DFT results

Crystal  Symmetry  Case  Functional  Remark  Result
strontium copper bismuth sulfide (SrCuBiS₃)  Cmcm  -  HSE06  -  formation energy -1.01 eV/atom
cesium strontium calcium hydride (Cs₂SrCaH₆)  Fm3̄m  -  PET-MAD-S 1.6 (machine-learned potential)  -  shear modulus (Hill average) 18.53 GPa; Young's modulus (Hill average) 42.94 GPa; elastic constant C11 52.51 GPa; elastic constant C12 5.17 GPa; elastic constant C44 15.72 GPa; Poisson's ratio (Hill average) 0.158
SnZn4Se5  Imm2  +0.5% biaxial strain in the (001) plane  DD-RSH-CAM  -  theoretical smallest direct gap 1.887 eV
rhodium cobalt palladium arsenide (RhCoPd₂As₂)  P4̄m2  -  r²SCAN+rVV10  -  density of states within about 0.2 eV of the Fermi level 0.167 states/eV per atom
zirconium sulfide (ZrS₂)  P2₁/m  -  MS0  -  volume 20.8 Å³/atom
ZrSnO4  Cmmm  -  PBEsol  -  mean electronic relative permittivity 4.768; long-wavelength refractive index (mean over directions) 2.183
Fr₂K₂OBr₂  I4/mmm  -  PBEsol  without LO-TO splitting  highest zone-center phonon frequency 243 cm-1
Hf₄ZrS₅Se₅  P3m1  -  MS-PBEl  -  mean electron effective mass 0.63 m_e
InAl₅AsSb₅  P3m1  -  PBEsol  -  theoretical band gap 0.48 eV
Cd₂Hg₃SSeTe₃  Cm  -  HISS  -  mean electron effective mass 0.06 m_e
Hg₄SSe₂Te  R3m  -  MS1  -  formation energy -0.18 eV/atom
Hf₂N₂Se  Immm  -  PBEsol  -  transverse speed of sound in a polycrystal 2.641 km/s; elastic Debye temperature 339.7 K